compound & symmetry & functional & density of states effective mass for electrons [m0] & effective density of states at the conduction band edge at 300 K [cm^-3] & CB1–CB2 separation [eV] & hole effective mass mp* [m0] & mdh* [m0] & valence-band effective DOS at 300 K [cm^-3] \\
\hline
GaNi2Hf2Sb & I-42d, #122 & r2SCAN & 0.96 & 2.4e+19 & 0.00 & 0.85 & 3.5 & 1.6e+20 \\